Simulation summary

SCAN+rVV10 predicts that Y2VO5 in No. 15 has a theoretical highest occupied to lowest unoccupied eigenvalue gap of 0.724 eV. HSE06 gives the Pb_Sn defect (next to 3 Si and 1 Sn) in ordered Sn0.3125Ge0.4375Si0.25 in No. 156 (site fraction 1/15) a theoretical highest occupied to lowest unoccupied eigenvalue gap of 0.157 eV.